| formula | symmetry | functional | electronic density of states near the Fermi level (within about 0.2 eV) [states/eV per atom] |
|---|---|---|---|
| Ti5Pt3 | P-4m2 | r2SCAN | 0.690 |